Calculated properties

2L MoSe2 (R-type, AbA BcB → AbA CaC sliding), biaxially strained by -1%, stacking written from the bottom layer up, anion sites capitalized / optB86b-vdW (remark: not checked against measurements; sensitive to the choice of valence shells) / interlayer binding energy per unit area: 24.94 meV/Å^2 / barrier height along the sliding path: 15.95 meV per unit cell / area-normalised energy barrier to interlayer sliding: 1.735 meV/Å^2 / ideal interlayer shear strength: 468 MPa
5-layer stack of WS2 in AbA BcB CaC BcB CaC stacking, stacking listed bottom to top, anions in uppercase / r²SCAN+rVV10 (remark: not checked against measurements) / binding energy per interface between layers: 22.31 meV/Å^2
5-layer stack of MoS2 in AbA CaC BcB CaC AcA stacking, stacking listed bottom to top, anions in uppercase / r²SCAN+rVV10 (remark: not checked against measurements) / binding energy per interface between layers: 22.19 meV/Å^2 / potential step ΔV (upper minus lower vacuum): 55.5 mV / OOP 2D polarization (positive when pointing up): 0.491 pC/m
3-layer stack of BN in Ab Ba Ab stacking, stacking listed bottom to top, anions in uppercase / LDA (remark: not checked against measurements; the LDA lacks long-range dispersion) / binding energy per interface between layers: 10.05 meV/Å^2
bilayer of α-In2Se3-type Ga2Se3 (fourfold side down) on α-In2Se3-type Ga2Se3 (fourfold side up) sliding from AcBbA BaAcB to AcBbA CbBaC stacking, stacking listed bottom to top, anions in uppercase / LDA (remark: not checked against measurements; the LDA lacks long-range dispersion) / interlayer binding energy (in AcBbA CbBaC stacking): 9.32 meV/Å²
parallel PtSe2 (top)/ZrS2 (bottom) bilayer along the AbC AbC → AbC BcA sliding path, stacking sequence read from the bottom up, capital letters denote anions, lattice-matched by strain / LDA (remark: not checked against measurements; the LDA lacks long-range dispersion) / interlayer binding energy (in AbC AbC stacking): 14.57 meV/Å²
5-monolayer-thick WSe2 film stacked AbA/BcB/AbA/BaB/AcA from bottom to top, stacking listed bottom to top, anions in uppercase / r²SCAN+rVV10 (remark: not checked against measurements) / binding energy per interface between layers: 22.04 meV/Å^2 / potential step ΔV (upper minus lower vacuum): -47.2 mV / OOP 2D polarization (positive when pointing up): -0.418 pC/m